HISS+SOC gives the (010) surface of Na2PtS2 in Immm (9.9 Å film) a VBM depth below vacuum of 5.7 eV. r2SCAN+SOC gives the (001) surface plane of La2Au4Ag3 in Fmmm (d_slab = 14.5 Å) a WF of 3.8 eV.